Q: What does r²SCAN give for Na$_2$TlGaF$_6$ (space group R3, #146)?
A: The valence-band hole effective mass within the ab plane is 5.4 m₀ and the hole effective mass along the c axis is 7.6 m₀.

Task: estimate the r²SCAN result for Ag$_3$ZnF$_8$ (space group Cm, #8).
Answer: effective mass of holes in the b direction 4.8 m₀, hole eff. mass (13° from a) 8.8 m₀ and hole eff. mass (13° from ab-plane normal) 16 m₀

Task: estimate the r2SCAN+rVV10 result for Ge$_2$OF$_2$ (space group C2/m, #12).
Answer: hole effective mass at 8 degrees from the direction perpendicular to the bc plane 0.62 m₀, hole band mass in a direction inclined at 8° to [001] 1.3 m₀ and effective mass of holes in the b direction 3.4 m₀

Q: What does r2SCAN+rVV10 give for Tl$_2$B$_2$S$_5$ (space group Cmcm, #63)?
A: The effective mass of holes in the b direction is 0.75 m₀, the effective mass of holes in the a direction is 1.2 m₀ and the hole effective mass along the c axis is 3.0 m₀.

Q: What does r2SCAN+rVV10 give for NaPb$_2$LaCl$_8$ (space group P2/m, #10)?
A: The hole eff. mass (17° from ab-plane normal) is 0.98 m₀, the hole eff. mass (17° from a) is 2.3 m₀ and the effective mass of holes in the b direction is 7.2 m₀.

Q: What does r2SCAN+U give for La$_3$Cr$_2$CmV$_2$O$_{12}$ (space group Pmm2, #25)?
A: The effective mass of holes in the a direction is 4.7 m₀, the effective mass of holes in the b direction is 5.7 m₀ and the hole effective mass along the c axis is 18 m₀.

Task: estimate the r²SCAN result for LiCd$_2$InS$_4$ (space group I$\bar{4}$2m, #121).
Answer: valence-band hole effective mass within the ab plane 1.0 m₀ and hole effective mass along the c axis 1.0 m₀

Task: estimate the r2SCAN+U result for CdGaCrO$_4$ (space group Imma, #74).
Answer: effective mass of holes in the b direction 2.2 m₀ and effective mass of holes in the a direction 2.5 m₀

Q: What does r2SCAN+U+rVV10 give for RbSrFe$_2$Br$_8$ (space group P1, #1)?
A: The effective mass of holes in the b direction is 10 m₀.

Q: What does r2SCAN+rVV10 give for Cd3GeCl8 (space group R-3m)?
A: The valence-band hole effective mass within the ab plane is 2.7 m₀ and the hole effective mass along the c axis is 3.3 m₀.

Task: estimate the r2SCAN+rVV10 result for Rb$_3$Li$_2$PuBr$_9$ (space group P$\bar{3}$m1, #164).
Answer: valence-band hole effective mass within the ab plane 1.5 m₀ and hole effective mass along the c axis 30 m₀

Task: estimate the r2SCAN+rVV10 result for CsNa$_2$Sn$_2$Cl$_7$ (space group Imm2, #44).
Answer: effective mass of holes in the a direction 0.21 m₀ and hole effective mass along the c axis 0.26 m₀

Task: estimate the r2SCAN+U+rVV10 result for Pb2VBr6 (space group R-3).
Answer: valence-band hole effective mass within the ab plane 5.1 m₀

Q: What does r2SCAN+U give for CaNi2O4 (space group C2/c)?
A: The m$_h$* at 17° from [101] is 1.9 m₀, the effective mass of holes in the b direction is 3.0 m₀ and the m$_h$* at 2° from [10$\bar{1}$] is 3.9 m₀.

Q: What does r2SCAN+rVV10 give for TcF$_6$ (technetium hexafluoride) (space group Pnma, #62)?
A: The hole effective mass along the c axis is 5.5 m₀, the effective mass of holes in the a direction is 9.6 m₀ and the effective mass of holes in the b direction is 34 m₀.

Task: estimate the r2SCAN+U result for K$_3$Mg$_2$VF$_9$ (space group P$\bar{3}$m1, #164).
Answer: valence-band hole effective mass within the ab plane 29 m₀

Q: What does r2SCAN+rVV10 give for AgCdTeBr (space group R3m)?
A: The valence-band hole effective mass within the ab plane is 0.42 m₀ and the hole effective mass along the c axis is 3.1 m₀.

Task: estimate the r2SCAN+rVV10 result for α-sulfur (space group Fddd, #70).
Answer: effective mass of holes in the a direction 0.86 m₀, hole effective mass along the c axis 1.6 m₀ and effective mass of holes in the b direction 4.0 m₀

Task: estimate the r2SCAN+U result for NaV(SO4)2 (space group C2/m).
Answer: effective mass of holes in the a direction 4.2 m₀ and effective mass of holes in the b direction 9.5 m₀

Task: estimate the r2SCAN+rVV10 result for Na3PrI6 (space group No. 5).
Answer: hole eff. mass (2° from ab-plane normal) 0.89 m₀, hole eff. mass (2° from a) 2.4 m₀ and effective mass of holes in the b direction 3.3 m₀

Q: What does r²SCAN give for BiTa(P$_2$O$_7$)$_2$ (space group P2$_1$/c, #14)?
A: The effective mass of holes in the b direction is 2.6 m₀, the m$_h$* at 7° from [10$\bar{1}$] is 5.2 m₀ and the m$_h$* at 6° from [101] is 13 m₀.

Q: What does r2SCAN+U give for MnS$_3$O$_9$ (space group Cc, #9)?
A: The effective mass of holes in the a direction is 20 m₀.

Q: What does r2SCAN+U give for NaLiMnCl$_4$ (space group Imma, #74)?
A: The effective mass of holes in the a direction is 12 m₀ and the effective mass of holes in the b direction is 14 m₀.

Q: What does r2SCAN+rVV10 give for C$_{22}$H$_{13}$IO$_2$ (space group P$\bar{1}$, #2)?
A: The hole eff. mass (6° from a) is 12 m₀.

Task: estimate the r²SCAN result for Rb$_4$Cd$_2$PbSn (space group Amm2, #38).
Answer: effective mass of holes in the b direction 0.64 m₀, effective mass of holes in the a direction 1.3 m₀ and hole effective mass along the c axis 3.1 m₀

Q: What does r2SCAN+rVV10 give for Hg$_4$GeS$_6$ (space group Cc, #9)?
A: The m$_h$* at 5° from [10$\bar{1}$] is 0.40 m₀, the effective mass of holes in the b direction is 1.3 m₀ and the m$_h$* at 6° from [101] is 1.9 m₀.

Q: What does r2SCAN+U give for NiCr3(OH)6Cl2 (space group R-3m)?
A: The valence-band hole effective mass within the ab plane is 18 m₀ and the hole effective mass along the c axis is 14 m₀.

Task: estimate the r2SCAN+rVV10 result for NaLiPuCl$_6$ (space group P$\bar{3}$1c, #163).
Answer: valence-band hole effective mass within the ab plane 3.9 m₀ and hole effective mass along the c axis 9.1 m₀

Q: What does r2SCAN+rVV10 give for Au$_2$SeBr$_3$ (space group P$\bar{1}$, #2)?
A: The m$_h$* at 5° from [011] is 0.37 m₀, the m$_h$* at 25° from [11$\bar{1}$] is 1.4 m₀ and the hole eff. mass (27° from a) is 2.1 m₀.

Task: estimate the r2SCAN+rVV10 result for K$_5$LiO$_2$S (space group P4/mmm, #123).
Answer: valence-band hole effective mass within the ab plane 2.5 m₀

Task: estimate the r2SCAN+U result for FeAuO$_4$ (space group I4$_1$md, #109).
Answer: valence-band hole effective mass within the ab plane 1.5 m₀ and hole effective mass along the c axis 2.5 m₀

Q: What does r²SCAN give for Zr$_2$TiNi$_4$Sb$_4$ (space group I$\bar{4}$2m, #121)?
A: The valence-band hole effective mass within the ab plane is 0.47 m₀.